Calculations on La on Hf's site next to Ta on Hf's site in monoclinic HfO2 in P21/c (charge 0, atom: O with 1 Ta at 1.93 Å, 1 Hf at 2.11 Å and 1 La at 2.44 Å, 1.9 Å from the defect) with DFT (r2SCAN) yield a Bader charge of O (ground state) of -1.24 e and a change in the Bader charge of O (from the perfect crystal) of 0.05 e. With r2SCAN on r2SCAN+rVV10 geometries, we obtain for an O atom (in C12H10Co2O6; bonded to C; one of 5 alike) of reacted dicobalt hexacarbonyl tert-butylacetylene (rearranged) on ZrO2(-111) (monoclinic, hydroxylated, bridging OH at 4.5 nm⁻²) (adsorbate coverage of 0.75 per nm²) (remark: other products may be lower; less sure, as electrons probably drifted into a level that the hole pulls down) a Bader charge of O (with the core hole, counting its charge) of -0.71 e and an adsorbate's gain of Bader electrons with the core hole (which overstates the charge transfer) of 0.12.